| compound | space group | theory | remark | formation energy referenced to the P3m1 phases of CdHg2ZnTe4 and MgHg2ZnTe4 [meV/atom] |
|---|---|---|---|---|
| MgCdHg4Zn2Te8 | Cm | DFT-HSE06 | doubtful: it includes the strain energy of another functional's geometry | -0.021 |